Simulation summary

[r²SCAN] K atom inserted into amorphous W2C, initial guess: largest voids, structure relaxed, mean across sites (remark: a learned potential made the glass): Bader partial charge of potassium at the transition state of the lowest-activation-energy hop = 0.51 e, atoms-in-molecules (AIM) volume of K at the saddle of the easiest diffusion jump = 12.6 Å^3, local magnetic moment of K at the transition state of the lowest-barrier jump = 0 μ_B, distance between K and the closest neighboring atom at the saddle point of the lowest-barrier jump = 2.38 Å
[r²SCAN] oxygen interstitial (O_i) in a-In-Ga-Zn-O with In:Ga:Zn = 4:2:3, at a site where it rests at charge 0 as a peroxide ion, with O bonded to In at 2.12 Å, In at 2.20 Å, In at 2.55 Å, and O bonded to Zn at 1.94 Å, In at 2.18 Å, Ga at 2.23 Å, Fermi level at the conduction band minimum, against ½O2 (remark: a learned potential made the glass; not checked against measurements, and a related check on crystals missed; a single hole may be bound too weakly; one site in one model; includes a lasting rearrangement of the glass): formation energy in charge state -1 = 0.08 eV